- bare Mo(110), reaction MoO2Cl2 → MoO2Cl* + Cl* at a full inhibitor layer of hexafluoroacetylacetone (enol) (bound by Hhfac → C5HO2F6* + ½ H2; 2.6 per nm²), less one molecule per cell,, 1.54 nm² cell: r²SCAN+rVV10 reacting Mo-Cl distance at the transition state (shorter of two) 2.59 Å, reacting Mo-Cl distance at the transition state (longer of two) 2.79 Å, reacting Mo-Mo distance at the transition state 2.66 Å
- clean Ru(0001), reaction MoCl5 → MoCl4* + Cl* at a full inhibitor layer of aniline (bound by aniline → C6H6N* + ½ H2; 1.9 per nm²), surface cell area 1.57 nm²: r²SCAN+rVV10 (remark: an unconfirmed saddle; the inhibitors move aside, over an unknown barrier) reacting Mo-Cl distance at the transition state 2.93 Å, reacting Cl-Ru distance at the transition state 2.52 Å